Formula & Symmetry & Method & Density of electronic states g(E) within roughly 0.2 eV on either side of the Fermi level [states/eV per atom] & Mean Fermi velocity ⟨v$_{F}$⟩ [10⁵ m/s] \\
\hline
ordered Cd$_{0.5}$Hg$_{0.5}$Se & P4/mmm & hybrid DFT (HSE06) & 0.200 & 6.935 \\